cubic O₃SrV (No. 221) (bands: r2scan, kelvin: 600) was studied in r2SCAN+DMFT on the frontier bands at 600 K, paramagnetic, where its paramagnetic gap from DMFT on the frontier bands equals 0.0 eV. cubic O₇Tm₂V₂ (No. 227) (bands: r2scan, kelvin: 600) was studied in r2SCAN+DMFT on the frontier bands at 600 K, paramagnetic (remark: 4f levels left out; 4f moments left out), where its paramagnetic gap from DMFT on the frontier bands equals 2.0 eV and its long-lived local moment along one axis from paramagnetic DMFT on the frontier bands equals 1 μB. orthorhombic NaO₃Tc (No. 62) (bands: r2scan, kelvin: 600) was studied in r2SCAN+DMFT on the frontier bands at 600 K, paramagnetic, where its paramagnetic gap from DMFT on the frontier bands equals 0.0 eV and its mass enhancement factor from dynamical mean-field theory applied to the frontier bands equals 1.5.